{"compound": "Co2TaNb5S12", "space_group": "P321", "method": "LAK", "remark": "doubtful: it includes the strain energy of another functional's geometry", "energy of mixing from CoTa3S6 and CoNb3S6 in the P6322 structure [meV/atom]": 1.300}
{"compound": "Co₂Ta₃Nb₃S₁₂", "space_group": "P321", "method": "PBE", "remark": "doubtful: it includes the strain energy of another functional's geometry", "energy of mixing from CoTa3S6 and CoNb3S6 in the P6322 structure [meV/atom]": -0.493}